DFT results

compound & space group & case & method & remark & result \\
\hline
quartz (SiO$_2$) & P3$_2$21 & fluorine substituting for oxygen next to a silicon vacancy defect, charge -2, spin 1/2, about C1 symmetry, nucleus: O with 2 Si at 1.61 to 1.81 Å, part of the defect, 3.88 Å from the atom with the most spin & DFT-HSE06 & HSE06, which gave the structure, may spread the hole too far & isotropic part of the ¹⁷O hyperfine tensor 0.07 MHz; axial component of the ¹⁷O hyperfine tensor, (A∥ − A$_{iso}$)/2 -0.14 MHz; oxygen-17 quadrupole coupling constant (QCC) -4.15 MHz; quadrupolar asymmetry parameter η$_Q$ 0.41; ∫(ρ↑ − ρ↓) dV over the atom's Voronoi cell 0.000 electrons \\
m-HfO$_2$ & - & nickel substituting for hafnium, charge -1, spin 1/2, about C1 symmetry, nucleus: O with 1 Ni at 2.02 Å and 3 Hf at 2.16 to 2.26 Å, 2.02 Å from the atom with the most spin & PBEsol on HSE06 geometries & the ground state is unsure & isotropic part of the ¹⁷O hyperfine tensor -4.87 MHz; axial component of the ¹⁷O hyperfine tensor, (A∥ − A$_{iso}$)/2 1.44 MHz; oxygen-17 quadrupole coupling constant (QCC) -3.92 MHz; ∫(ρ↑ − ρ↓) dV over the atom's Voronoi cell -0.007 electrons \\